Computed values

| Compound | Symmetry | System | Method | Remark | net spin moment [μB/atom] |
|---|---|---|---|---|---|
| spinel V3O4 | - | +2.4% (001) biaxial strain, out-of-plane dimension fixed | MS2 | - | 1.00 |
| Cr3ReSi4 | R3 | - | DFT-PBEsol | doubtful | 0.11 |